Computed values

compound  space group  system  functional  remark  formation energy [eV/atom]  experiment
Fe3CoNi12  P4/mmm  -  TM  doubtful: it includes the strain energy of another functional's geometry  -0.06  -
La2Co2B3C  P1  -  HSE  doubtful: it includes the strain energy of another functional's geometry  -0.08  -
Sr2SiO4  Fddd  -  SevenNet-l3i5 (machine-learned potential)  -  -3.00  Sr2SiO4 (phase not stated): formation enthalpy = -3.4121 eV/atom (298 K)
Y2HfP3  I4/mmm  -  GGA-PBEsol  -  -1.54  -
Cu2HfSe3  P21/m  sheet, 1 layer  r2SCAN+D3(BJ)  -  -0.71  -
Mg6Ir2Rh  P-3m1  -  r²SCAN  -  -0.36  -
Fe3Pt4Ni2  C2/m  -  r²SCAN  -  -0.27  -
Ag3SiTe4  Pmn21  -  GGA-PBEsol  -  -0.02  -